BaSrTe$_{2}$ (P4/mmm, No. 123); r2SCAN+rVV10; calculated least direct gap: 1.97 eV; calculated band gap with spin-orbit coupling: 1.70 eV
PdGaSn3 (C2/m); r²SCAN; mean Bader charge (Pd): -0.86 e; mean Bader charge (Ga): 0.25 e; mean Bader charge (Sn): 0.20 e
Rh2AgSn (Fm-3m), 119Sn Mössbauer spectrum; r²SCAN; isomer shift against CaSnO3 or SnO2 (Sn): 1.39 mm/s; quadrupole splitting (Sn): 0.00 mm/s
La2Fe2Sn2C (C2/m); r²SCAN; states at the Fermi level per eV per atom of its element (La 5d): 0.17; states at the Fermi level per eV per atom of its element (La 4f): 0.021; states at the Fermi level per eV per atom of its element (Fe 3d): 0.28; states at the Fermi level per eV per atom of its element (Sn 5s): 0.006; states at the Fermi level per eV per atom of its element (Sn 5p): 0.064; states at the Fermi level per eV per atom of its element (C 2p): 0.023